An O atom (bonded to 1 In and 3 Ga; to 1 In and 2 Ga without the defect; 2.33 Å from the defect) at interstitial H (charge -1; as H on metal; nearest metals Ga at 1.5 Å, Ga at 1.7 Å, Ga at 2.9 Å, In at 3.0 Å and In at 3.3 Å) in amorphous indium gallium oxide with an atomic In:Ga ratio of 1:1 was studied in LAK on r2SCAN geometries (remark: such values missed their lab check; a learned potential made the glass; usually not the lowest form at this charge), where its ¹⁷O quadrupole coupling C_Q (eQV_zz/h) equals 4.85 MHz.